monoclinic C1 N5 Ti6 (space group No. 12), (0 1 0) facet, 13.6 Å film | DFT (PBE) | density of states N(E) averaged over approximately E<sub>F</sub> ± 0.2 eV 0.401 states/eV per atom
rhombohedral Rb1 S2 Y1 (space group No. 166), (11-20) facet, 4.1 Å film | LAK (remark: doubtful: it includes the strain energy of another functional's geometry) | specific surface energy 0.54 J/m^2
orthorhombic platinum silicide, (0 1 0) facet, 7.2 Å film | DFT (PBE) | work function φ 4.86 eV [observed: PtSi (Pnma): work function = 4.97 eV]
orthorhombic Fe2 Mn1 (space group No. 69), (0 0 1) facet, 11.9 Å film | DFT (PBEsol) | work function φ 5.00 eV
monoclinic Ga2 In2 S3 Te1 (space group No. 8), two-dimensional crystal, 1 layer | DFT-LDA (remark: doubtful: it includes the strain energy of another functional's geometry) | formation energy per atom -0.53 eV/atom
trigonal Hf1 S1 Te1 (space group No. 156), two-dimensional crystal, 2 layers | DFT-LDA (remark: doubtful) | work function φ 4.90 eV
trigonal Ge3 Si2 Sn1 (space group No. 156), bismuth substituting for tin (Bi<sub>Sn</sub>), 1 in 4 | DFT (PBEsol) | ΔE<sub>sub</sub> 0.89 eV
MgZnSe2 (space group P-4m2) | DFT (PBE) | a-axis lattice constant 4.141 Å | cell parameter along the c axis 5.887 Å